Crystal, Symmetry, Case, Method, Formation energy [eV per atom]
orthorhombic AlK2AsS, No. 55, -, HSE06+D3, -1.0
tetragonal BeCN2, No. 122, -, DFT (r2SCAN), -0.5
BeInAl2AsSe4, P1, -, DFT (r2SCAN), -0.8
rhombohedral Hg3B2F8S2, No. 166, -, HSE06+D3, -2.0
orthorhombic MnMgCaO4, No. 26, -, r2SCAN+U, -2.7
cubic VCsN2, No. 227, -, DFT (r2SCAN), -1.0
V2O5·3H2O, P1, -, r2SCAN+rVV10, -1.7
monoclinic Ga3Ni2Li2, No. 12, -, DFT (r2SCAN), -0.3
hexagonal Ti3Sc2Ge3, No. 193, -, DFT (r2SCAN), -0.7
tetragonal HgMg38S39, No. 75, -, DFT (r2SCAN), -1.6
triclinic Mo4TaBa5O9F21, No. 1, -, DFT (r2SCAN), -3.3
orthorhombic Sn6Zr18Si3O, No. 38, spin polarization neglected, DFT (r2SCAN), -0.8